Crystal & Space group & System & Functional & Remark & Result \\
\hline
CuPt-ordered GaAlAs2 & R3m & +3% uniaxial strain along [1-100], other dimensions held & GFN1-xTB (tight binding) & - & energy relative to the unstrained structure 6.326 meV atom⁻¹; uniaxial normal stress (compression negative) 2.881 GPa \\
ordered Hf0.25Ti0.25Zr0.5O2 & P-42m, no. 111 & -3% strain along the [001] axis, no transverse cell relaxation & DFT (PBEsol) & - & energy relative to the unstrained structure 13.32 meV atom⁻¹; uniaxial normal stress (compression negative) -13.83 GPa \\
copper silver selenide & P4/nmm, no. 129 & +1.5% strain along the [110] axis, no transverse cell relaxation & PET-OMAD-S (machine-learned potential) & - & energy relative to the unstrained structure 1.183 meV atom⁻¹; uniaxial normal stress (compression negative) 1.435 GPa \\
ordered HgS0.5Te0.5 & P3m1, no. 156 & biaxially strained by -1% in the (0001) plane & DFT (PBEsol) & - & energy relative to the unstrained structure 1.605 meV atom⁻¹; mean in-plane stress σ_∥ (positive = tensile) -0.754 GPa \\
rock-salt NaCl & Fm-3m & +1% uniaxial strain along [001] & DFT-LDA & - & energy relative to the unstrained structure 0.429 meV atom⁻¹; uniaxial normal stress (compression negative) 0.651 GPa \\
WMoS4 & P-6m2 & +1% biaxial strain in the (0001) plane & PBE+D3(BJ) & - & energy relative to the unstrained structure 2.851 meV atom⁻¹; mean in-plane stress σ_∥ (positive = tensile) 2.817 GPa \\
stishovite (SiO2) & P42/mnm & -3.6% uniaxial strain along [110] & DFT (PBEsol) & - & energy relative to the unstrained structure 20.77 meV atom⁻¹; uniaxial normal stress (compression negative) -24.00 GPa \\
Ge9 Si2 Sn1 & P3m1, no. 156 & biaxially strained by -2.4% in the (0001) plane & DFT (PBEsol) & - & energy relative to the unstrained structure 13.45 meV atom⁻¹; mean in-plane stress σ_∥ (positive = tensile) -3.691 GPa \\
CuAu-ordered Ga0.5Al0.5N & P-4m2, no. 115 & under uniaxial strain of -3% in the [001] direction & DFT-LDA & - & energy relative to the unstrained structure 5.100 meV atom⁻¹ \\
anhydrite (calcium sulfate) & Cmcm, no. 63 & under uniaxial strain of +1.6% in the [100] direction & DFT-LDA & - & energy relative to the unstrained structure 1.340 meV atom⁻¹; uniaxial normal stress (compression negative) 2.058 GPa \\
monoclinic sodium hydroxide & - & (010)-plane biaxial strain: +2.25%, cell clamped out of plane & DFT (PBEsol) & - & energy relative to the unstrained structure 1.697 meV atom⁻¹; mean in-plane stress σ_∥ (positive = tensile) 1.490 GPa \\
Ca1 Mo1 O6 Ti1 & P312, no. 149 & under uniaxial strain of -1% in the [0001] direction & r2SCAN meta-GGA & - & energy relative to the unstrained structure 0.515 meV atom⁻¹; uniaxial normal stress (compression negative) -0.985 GPa \\
Ba3 O9 Sn1 Ti2 & Cmmm, no. 65 & +1.12% [010]/[100] shear strain & r2SCAN meta-GGA & - & energy relative to the unstrained structure 0.549 meV atom⁻¹; shear stress component 1.117 GPa \\
Mg2 O3 Zn1 & I4/mmm, no. 139 & under uniaxial strain of -1.6% in the [100] direction & SevenNet-0 (machine-learned potential) & - & energy relative to the unstrained structure 1.841 meV atom⁻¹; uniaxial normal stress (compression negative) -3.748 GPa \\
CaCu5-type LaCo5 & - & (0001)-plane biaxial strain: +2%, cell clamped out of plane & DFT (PBEsol) & doubtful & energy relative to the unstrained structure 10.64 meV atom⁻¹ \\
Cl1 Ni2 P1 & P-4m2, no. 115 & (110)-plane biaxial strain: +1.6%, cell clamped out of plane & PET-OMat-S (machine-learned potential) & - & energy relative to the unstrained structure 5.078 meV atom⁻¹; mean in-plane stress σ_∥ (positive = tensile) 3.103 GPa \\